Calculated properties

In₂Ga₃N₃As₂ [Cm], (010) slab, film thickness 5.4 Å
functional: r2SCAN meta-GGA
average nearest-neighbor distance ⟨d_NN⟩: 2.056 angstrom
geometric slab thickness excluding atomic radii: 4.904 angstrom
minimum distance between any two atoms: 1.852 angstrom

K2SnSeTe [P21/m]
functional: r2SCAN-L
cell volume per atom: 39.1 Å^3/atom

Pd₆Ag₅Bi [Cmmm], (010) slab, film thickness 18.7 Å
functional: HSEsol
average DOS within approximately ±0.2 eV of the Fermi level: 0.243 states/eV per atom

Ga₃PSb₂ [R3], neutral Ga-on-Sb antisite (site 2 of 2), 24 atoms per supercell, pure elements as reference
functional: r2SCAN meta-GGA
E_form: 1.44 eV